Computed values

H2S on clean MgO(100) (molecularly adsorbed at 0.71 per nm²) was studied in RPA@PBEsol//r2SCAN+rVV10 (remark: at best metastable, as a reacted form is lower in r2SCAN+rVV10), where its adsorption energy (negative if bound) equals -0.16 eV.
Within RPBE, O solute at the Σ9(221)[1-10] STGB in bcc Mo (area per solute atom of 0.89 nm²) (remark: the same calculation in r2SCAN missed its lab check) is found to have a segregation energy at the most stable site, relative to an interstitial site in bulk Mo (negative = favorable segregation) of -2.60 eV.
The point defect Mg_i in zinc-blende boron monoarsenide (charge state +2) was studied in DFT (PBEsol) (remark: from a small supercell, whose images affect the defect strongly), where its onsite force constant Φii of the magnesium atom along any direction equals 15.9 eV/Å².
Within r2SCAN+rVV10, the reaction Cl* + H* → HCl(g) (recombinative desorption) at an atom of a step's edge and the lower terrace's nearest (C-Cl and Si-H) on otherwise hydrogen-covered (0001) face of 4H-SiC with bilayer steps (surface cell area 2.62 nm²) (remark: not checked against measurements) is found to have an E_rxn to fully separated products of 2.45 eV, a reaction energy, final state = products on the surface before desorption of 2.27 eV and an energy needed to release the adsorbed product into the gas phase of 0.18 eV.
the decomposition of surface-bound HCN to surface-bound CH and nitrogen adatom on Ir(111) was studied in rev-vdW-DF2 (remark: this method missed its lab check), where its Ea from the adsorbed reactant equals 0.86 eV and its transition-state energy relative to the gas-phase reactant equals -0.56 eV.
a polar o-phase (Pca21) ZrO2 (101) film with 8 layers of metal ions and vacuum on both sides (biaxially strained by -3%, positive and negative faces capped with OH⁻ and H⁺ respectively, 1 of each per 35 Å² cell, polar axis [001]) was studied in r2SCAN+rVV10 (remark: not checked against measurements), where its interlayer spacing between cation layers 1 and 2 (numbered from the positively polarized surface) equals 1.739 Å, its interlayer spacing between cation layers 2 and 3 (numbered from the positively polarized surface) equals 1.853 Å, its interlayer spacing between cation layers 3 and 4 (numbered from the positively polarized surface) equals 1.882 Å, its interlayer spacing between cation layers 4 and 5 (numbered from the positively polarized surface) equals 1.882 Å, its interlayer spacing between cation layers 5 and 6 (numbered from the positively polarized surface) equals 1.858 Å and its interlayer spacing between cation layers 6 and 7 (numbered from the positively polarized surface) equals 1.958 Å.
Within DFT (r2SCAN), the (V_O + N_O) complex in indium gallium zinc oxide (InGaZnO4) (space group P2/m) (Ga and Zn ordered in rows, charge +1, Cs symmetry, local vibrational mode: the only one) (remark: its lab check passed, but had no case like this) is found to have a wave number within the harmonic approximation of 806 cm-1 and a harmonic vibrational frequency with the defect's ¹⁴N replaced by ¹⁵N of 783 cm-1.
Within rev-vdW-DF2, BN adsorbed on the Ru(10-15) surface is found to have a shortest B–Ru bond length between adsorbate and surface of 2.14 Å, a shortest N–Ru bond length between adsorbate and surface of 2.01 Å and a d(B–N) in the adsorbate of 1.40 Å.
Within r2SCAN+rVV10//rev-vdW-DF2, the reaction cyclo[CH(O)CH2CHCHCHCH]* + O* → cyclo[CH(O)CHCHCHCHCH]* + OH* on Rh(111) (remark: not checked against measurements; the slab's lower magnetic state isn't used) is found to have a reaction energy relative to isolated adsorbed species, without coadsorbate interactions of -0.29 eV.
The etch step (*Si)GeH2(OH) + HCl(g) → *SiH + GeH2Cl(OH)(g) (HCl breaking the last Ge-Si back bond) on Si(111), with one H on each top Si atom (1.15 nm² cell) was studied in HSE06-D3(BJ)//r2SCAN+rVV10 with a ωB97M-V cluster correction (remark: r2SCAN+rVV10 missed its lab check on barriers), where its intrinsic activation barrier (referenced to the adsorbed reactants) equals 1.92 eV, its saddle-point energy relative to the separated-reactant asymptote equals 1.54 eV and its reverse barrier from the adsorbed products equals 2.13 eV.
the gas-phase dissociative electron attachment e⁻ + AlH2(OEt) → AlH(OEt) + H⁻ was studied in CCSD(T)//ωB97X-D3(BJ) (remark: not checked against measurements), where its thermochemical onset at 0 K equals 2.88 eV.
The reaction Hf(OiPr)4 → Hf(OiPr)3* + OiPr* (Hf(OiPr)4 = tetraisopropoxohafnium) at a full inhibitor layer of (dimethylamino)trimethylsilane (bound by SiMe3(NMe2) → SiC5H14N* + ½ H2; 2.0 per nm²) on bare W(110) (1.48 nm² cell, gas at 10 Pa) was studied in transition-state theory on rev-vdW-DF2//r2SCAN+rVV10 (remark: not checked against measurements; the inhibitors move aside, over an unknown barrier; with estimated vibrations), where its log10 k_fwd (k_fwd in s⁻¹, adsorbed reactant) at 250 °C equals -18.9.